First-principles data

MgIn$_{2}$HfN$_{4}$ (P2/m, no. 10)
functional: SOGGA
CBM effective mass: 0.27 m_e

Pb$_{3}$HgSSe$_{3}$ (Pm, no. 6)
functional: LMBJ
CBM effective mass: 0.44 m_e

barium metastannate (P4/mmm, no. 123), on the lattice of BaTiO3
functional: GGA-PBEsol
CBM effective mass: 0.23 m_e
measured: BaSnO3 (cubic perovskite, Pm-3m): electron mass 0.19 m_e (film, 1.6e+19 carriers per cm³, n-type, at or below this carrier density)

Fr$_{4}$Mg$_{2}$Se$_{3}$O (Cm, no. 8)
functional: GGA-PBEsol
CBM effective mass: 0.21 m_e